{"compound": "Y6Si2AsS3", "space_group": "C2/m", "method": "r²SCAN", "nearest neighbours (Y–Si) [Å]": 2.80, "nearest neighbours (Y–As) [Å]": 2.85, "nearest neighbours (Y–S) [Å]": 2.86}
{"compound": "Ba5In4Bi5", "space_group": "#104", "method": "r²SCAN+rVV10", "nearest neighbours (In–Bi) [Å]": 2.91, "nearest neighbours (Ba–Bi) [Å]": 3.47}
{"compound": "Sc3NiPd", "space_group": "#11", "method": "r²SCAN", "nearest neighbours (Sc–Ni) [Å]": 2.46, "nearest neighbours (Sc–Pd) [Å]": 2.72}
{"compound": "AgHfVO5", "space_group": "#15", "method": "r²SCAN", "nearest neighbours (V–O) [Å]": 1.71, "nearest neighbours (Hf–O) [Å]": 2.02, "nearest neighbours (Ag–O) [Å]": 2.22}
{"compound": "C18H15ISn", "space_group": "P-1", "method": "r²SCAN+rVV10", "nearest neighbours (C–H) [Å]": 1.08, "nearest neighbours (C–C) [Å]": 1.39, "nearest neighbours (Sn–C) [Å]": 2.13, "nearest neighbours (Sn–I) [Å]": 2.75}
{"compound": "Cs2NpO2Se2", "space_group": "#12", "method": "r²SCAN+rVV10", "nearest neighbours (Np–O) [Å]": 1.80, "nearest neighbours (Np–Se) [Å]": 2.84, "nearest neighbours (Cs–O) [Å]": 3.05}
{"compound": "CsKZn2Sb2", "space_group": "#164", "method": "r²SCAN+rVV10", "nearest neighbours (Zn–Sb) [Å]": 2.61, "nearest neighbours (K–Zn) [Å]": 3.66, "nearest neighbours (Cs–Sb) [Å]": 3.97}
{"compound": "ordered In0.875Al0.125Sb", "space_group": "#216", "method": "r²SCAN+rVV10", "nearest neighbours (Al–Sb) [Å]": 2.71, "nearest neighbours (In–Sb) [Å]": 2.80}
{"compound": "NaSr3PtO6", "space_group": "#167", "method": "r²SCAN", "nearest neighbours (Pt–O) [Å]": 2.01, "nearest neighbours (Na–O) [Å]": 2.37, "nearest neighbours (Sr–O) [Å]": 2.53}
{"compound": "Sc2Mg3AgAu2", "space_group": "P-4m2", "method": "r²SCAN", "nearest neighbours (Sc–Ag) [Å]": 2.87, "nearest neighbours (Sc–Au) [Å]": 2.87, "nearest neighbours (Mg–Ag) [Å]": 2.89, "nearest neighbours (Mg–Au) [Å]": 2.89, "nearest neighbours (Mg–Mg) [Å]": 2.93}
{"compound": "NiRh4Ir", "space_group": "Cmc21", "method": "r²SCAN", "nearest neighbours (Ni–Rh) [Å]": 2.61, "nearest neighbours (Rh–Rh) [Å]": 2.62, "nearest neighbours (Rh–Ir) [Å]": 2.64}
{"compound": "CdSc2Se4", "space_group": "#227", "method": "r²SCAN+rVV10", "nearest neighbours (Cd–Se) [Å]": 2.62, "nearest neighbours (Sc–Se) [Å]": 2.70}
{"compound": "YVSn", "space_group": "P4/nmm", "method": "r²SCAN", "nearest neighbours (V–Sn) [Å]": 2.84, "nearest neighbours (Y–Sn) [Å]": 3.09}
{"compound": "Cs2RbMgBr5", "space_group": "Immm", "method": "r²SCAN+rVV10", "nearest neighbours (Mg–Br) [Å]": 2.61, "nearest neighbours (Cs–Br) [Å]": 3.51, "nearest neighbours (Rb–Br) [Å]": 3.77}
{"compound": "LaScNi4", "space_group": "F-43m", "method": "r²SCAN", "nearest neighbours (Ni–Ni) [Å]": 2.48, "nearest neighbours (La–Ni) [Å]": 2.94, "nearest neighbours (Sc–Ni) [Å]": 2.94}
{"compound": "C11H15BF2", "space_group": "P-1", "method": "r²SCAN+rVV10", "nearest neighbours (C–H) [Å]": 1.09, "nearest neighbours (B–F) [Å]": 1.33, "nearest neighbours (C–C) [Å]": 1.40}
{"compound": "Gd2Ag", "space_group": "#139", "method": "r²SCAN", "nearest neighbours (Gd–Ag) [Å]": 3.16}
{"compound": "Y2Cu3Al", "space_group": "P63/mmc", "method": "r²SCAN", "nearest neighbours (Cu–Al) [Å]": 2.60, "nearest neighbours (Y–Cu) [Å]": 2.96}
{"compound": "C19H13ClO", "space_group": "#7", "method": "r²SCAN+rVV10", "nearest neighbours (C–H) [Å]": 1.08, "nearest neighbours (C–O) [Å]": 1.23, "nearest neighbours (C–C) [Å]": 1.35, "nearest neighbours (C–Cl) [Å]": 1.74}
{"compound": "C5H9NO3S", "space_group": "P-1", "method": "r²SCAN+rVV10", "nearest neighbours (H–O) [Å]": 0.99, "nearest neighbours (C–H) [Å]": 1.09, "nearest neighbours (C–O) [Å]": 1.21, "nearest neighbours (C–N) [Å]": 1.29, "nearest neighbours (C–S) [Å]": 1.74}
{"compound": "Fr3CoF6", "space_group": "#2", "method": "r²SCAN+U", "nearest neighbours (Co–F) [Å]": 1.90, "nearest neighbours (Fr–F) [Å]": 2.92}
{"compound": "Fr2PoBr6", "space_group": "#225", "method": "r²SCAN+rVV10", "nearest neighbours (Po–Br) [Å]": 2.77, "nearest neighbours (Fr–Br) [Å]": 3.90}
{"compound": "orthorhombic gadolinium orthoferrite", "method": "r²SCAN+U", "nearest neighbours (Fe–O) [Å]": 2.01, "nearest neighbours (Gd–O) [Å]": 2.28}
{"compound": "AuAl", "space_group": "#62", "method": "r²SCAN", "nearest neighbours (Au–Al) [Å]": 2.59}
{"compound": "Sr2Cu5F14", "space_group": "#15", "method": "r²SCAN", "nearest neighbours (Cu–F) [Å]": 1.87, "nearest neighbours (Sr–F) [Å]": 2.50}
{"compound": "LaCu3S3", "space_group": "#162", "method": "r²SCAN", "nearest neighbours (Cu–S) [Å]": 2.34, "nearest neighbours (La–S) [Å]": 2.88}
{"compound": "C3H2O4", "space_group": "#92", "method": "r²SCAN+rVV10", "nearest neighbours (C–H) [Å]": 1.09, "nearest neighbours (C–O) [Å]": 1.20}
{"compound": "Ca3Pd", "space_group": "#63", "method": "r²SCAN", "nearest neighbours (Ca–Pd) [Å]": 2.94}
{"compound": "K2TlNp2O7", "space_group": "#2", "method": "r²SCAN+U", "nearest neighbours (Np–O) [Å]": 1.91, "nearest neighbours (K–O) [Å]": 2.64, "nearest neighbours (Tl–O) [Å]": 3.04}
{"compound": "Sc3IrAl3Ge2", "space_group": "P-62m", "method": "r²SCAN", "nearest neighbours (Ir–Al) [Å]": 2.57, "nearest neighbours (Al–Ge) [Å]": 2.61, "nearest neighbours (Sc–Ir) [Å]": 2.76}
{"compound": "BaAg4Si2", "space_group": "#65", "method": "r²SCAN", "nearest neighbours (Si–Si) [Å]": 2.44, "nearest neighbours (Ag–Si) [Å]": 2.63, "nearest neighbours (Ba–Ag) [Å]": 3.39}
{"compound": "lanthanum (La)", "space_group": "#191", "method": "r²SCAN", "nearest neighbours (La–La) [Å]": 3.45}